Computed values

Cu5NiSn2 [Pmm2]; GGA-PBEsol; density of states within about 0.4 eV of the Fermi level 0.347 states/eV per atom; energy of mixing from Cu3Sn and Ni3Sn in the Pmmn structure 0.712 meV/atom
Y5Sc4In4 [P-1]; r²SCAN; density of states within about 0.4 eV of the Fermi level 0.980 states/eV per atom
(10-11)-oriented hexagonal YSi₂ surface, 10.4 Å film; HSE; density of states within about 0.2 eV of the Fermi level 0.370 states/eV per atom
Sr₂Ir₃AgGe₄ [C222], neutral Ir monovacancy (4-fold site), 30-atom cell, from the pure elements; GGA-PBEsol; defect formation energy 0.65 eV